Simulation summary

## (110)-oriented ZnInSn surface (space group F-43m), 18.6 Å thick
WC results
remark: doubtful: it includes the strain energy of another functional's geometry
E_surf: 0.54 J/m²

## Zn2SSe (space group Pm), neutral S vacancy (site 2 of 3), 24-atom cell
hybrid DFT (HSE06) results
calculated largest eigenvalue gap in the neighborhood of the Fermi level: 2.073 eV
calculated energy gap between occupied and unoccupied states: 2.073 eV

## KBiSeTe (space group R3m), Cl substituting for Se, 1 in 7
hybrid DFT (HSE06) results
calculated largest eigenvalue gap in the neighborhood of the Fermi level: 1.525 eV
calculated energy gap between occupied and unoccupied states: 0.000 eV

## Nb3VO10 (space group P1)
DFT (r2SCAN) results
remark: doubtful
average electron effective mass: 2.71 m_0

## Ca2Pd4Ga3Sb (space group P-4m2), neutral missing Pd atom (v(Pd)) (site 2 of 3), 30-atom supercell, referenced to the pure elements
r²SCAN+SOC results
defect formation energy: 1.34 eV

## (110)-oriented CrFe2Al surface (space group P4/mmm), 5.9 Å thick
DFT-PBEsol results
remark: doubtful
vacuum work function: 4.93 eV

## Hf6Ga2N (space group Fm-3m)
DFT-PBEsol results
maximum phonon frequency at Γ (simulation cell): 531.2 cm-1
ν (Hill average): 0.358
polycrystalline longitudinal sound velocity: 3.997 km/s
polycrystalline shear wave velocity: 1.878 km/s
Debye temperature (elastic): 240.8 K

## Cd2ZnSSe2 (space group Pm), neutral Cd vacancy (site 2 of 4), 48-atom cell, from the pure elements
DFT (r2SCAN) results
defect formation energy: 3.45 eV